{"formula": "CdAs", "sg": "Pbca", "case": "(001) surface, 4.1 Å film", "xc": "DFT (r2SCAN)", "computed band gap [eV]": 1.28}
{"formula": "4H-Cu", "sg": "P63/mmc", "case": "(10-10) surface, 4.5 Å film", "xc": "rSCAN", "remark": "doubtful: it includes the strain energy of another functional's geometry", "surface energy [J/m²]": 1.57, "lab value": "Cu (Fm-3m): mean surface energy 1.65 J/m² (solid-vapour)"}
{"formula": "triclinic SnGeSi₂₂", "sg": "P1, no. 1", "xc": "RPBE", "volume [Å³ per atom]": 21.5}
{"formula": "rhombohedral ordered Mg₀.₅Cd₀.₅S(11-20) slab", "sg": "R3m, no. 160", "case": "4.1 Å film", "xc": "DFT (LDA)", "computed smallest direct gap [eV]": 2.697}